DFT results

When Ga substituting for Al (Ga_Al) in D03-ordered Fe3Al (1 in 8) is calculated with LDA (remark: doubtful: it includes the strain energy of another functional's geometry), the substitutional energy is 0.29 eV.